compound, symmetry, theory, magnetization M [μ_B/atom]
As1 Ca2 Cr1 O6, #11, r²SCAN+U, 0.0
Zn2MnPd2O8, C2/m, DFT (r2SCAN), 0.0
Na1 Np1 O6 Ta1, #163, DFT (r2SCAN), 0.1
Cu2 Pt5 Rh2, #12, DFT (r2SCAN), 0.0
Cs1 F6 Na1 Np1, #163, r²SCAN+U, 0.3
Ba3 Ga2 In1 O8, #12, DFT (r2SCAN), 0.1
Bi1 Ca2 Mn1 O6, #36, r²SCAN+U, 0.2
Ba3 Ir1 O6, #12, DFT (r2SCAN), 0.0
Pt1 Si1 V1, #62, DFT (r2SCAN), 0.0
Bi1 Cl6 Cs1 Cu1, #5, r²SCAN+U+rVV10, 0.1
Mg2 N3 Pu1, #62, DFT (r2SCAN), 0.0
Nb2F13, P-1, r²SCAN+rVV10, 0.1
Ba2 La1 O6 Zr1, #12, DFT (r2SCAN), 0.1
O7 V3, #59, r²SCAN+U+rVV10, 0.1
Co4 Nb2 P3, #189, DFT (r2SCAN), 0.3
S2 Ta1 V5, #71, DFT (r2SCAN), 0.0